Ca<sub>4</sub>SiI<sub>3</sub>Br in P-43m
functional: HSE
remark: doubtful: it includes the strain energy of another functional's geometry
energy of mixing from Ca4SiBr4 and Ca4SiI4 in the P-43m structure: -8.414 meV/atom